Calculated properties

DFT-r2SCAN run on Ta4FeZn (P4/mmm) finished: density of electronic states g(E) within roughly 0.2 eV on either side of the Fermi level = 0.871 states/eV per atom